Computed values

diamond cubic silicon, complex of a substitutional platinum atom and a substitutional antimony atom, charge state +1 by r²SCAN (remark: such values missed their lab check; one k-point can split like atoms by about 0.3 eV; the frozen core may make Si's shifts 10 to 20% too large) -> mean initial-state Si 2p binding energy shift of 2 atoms at 3.0 Å from the defect centre, relative to the pristine crystal 0.63 eV, mean initial-state Si 2p binding energy shift of 2 atoms at 3.1 Å from the defect centre, relative to the pristine crystal 0.53 eV, initial-state Si 2p core-level binding energy shift relative to the pristine crystal for an atom 3.2 Å from the defect center 0.17 eV, initial-state Si 2p core-level binding energy shift relative to the pristine crystal for an atom 3.3 Å from the defect center 0.42 eV, silicon 2p initial-state chemical shift in binding energy, referenced to the perfect lattice and averaged over the 4 atoms in the lower-valued of 2 distinct sets lying 4.0 Å from the centre of the defect 0.30 eV, silicon 2p initial-state chemical shift in binding energy, referenced to the perfect lattice and averaged over the 2 atoms in the higher-valued of 2 distinct sets lying 4.0 Å from the centre of the defect 0.34 eV
4H-silicon carbide, complex of silicon on the carbon site and an interstitial oxygen atom, polytype 4H, defect charge 0, C position with 4-fold Si coordination at 1.89 Å by r²SCAN (remark: such values missed their lab check; the frozen core may make Si's shifts 10 to 20% too large) -> initial-state Si 2p core-level binding energy shift relative to the pristine crystal for an atom 0.8 Å from the defect center -2.12 eV, initial-state Si 2p core-level binding energy shift relative to the pristine crystal for an atom 2.1 Å from the defect center -0.63 eV, initial-state Si 2p core-level binding energy shift relative to the pristine crystal for an atom 2.2 Å from the defect center -0.06 eV, initial-state Si 2p core-level binding energy shift relative to the pristine crystal for an atom 2.4 Å from the defect center -0.69 eV, initial-state Si 2p core-level binding energy shift relative to the pristine crystal for an atom 2.6 Å from the defect center -0.49 eV, initial-state Si 2p core-level binding energy shift relative to the pristine crystal for an atom 2.7 Å from the defect center 0.33 eV